DFT results

An O atom (bonded to 3 Ga; 3.48 Å from the defect) at an O vacancy with two H 3.4 and 5.8 Å away (charge +2; as one H on metal and a hydroxyl; the missing O was bonded to 2 Ga and 1 Zn; the metals nearest to the vacant site are Ga at 1.7 Å, Ga at 2.0 Å, Zn at 2.2 Å, Ga at 3.3 Å and Zn at 3.4 Å) in a-Ga-Zn-O (cation ratio Ga:Zn = 2:1) was studied in HSE06 on r2SCAN geometries (remark: such values missed their lab check; a learned potential made the glass; includes a lasting rearrangement of the glass), where its ¹⁷O quadrupole coupling C_Q (eQV_zz/h) equals 5.15 MHz.
Within DFT-r2SCAN, an O atom (bonded to 2 In and 2 Zn; 3.59 Å from the defect) at interstitial H (charge +1; as a hydroxyl; nearest metals In at 2.7 Å, In at 2.8 Å, In at 3.0 Å, Ga at 3.2 Å and Ga at 3.3 Å) in underdense amorphous InGaZnO4 of density 5.53 g/cm³ (remark: such values missed their lab check; a learned potential made the glass; includes a lasting rearrangement of the glass) is found to have a ¹⁷O quadrupole coupling C_Q (eQV_zz/h) of -1.89 MHz and an asymmetry parameter of the nuclear quadrupole interaction of 0.28.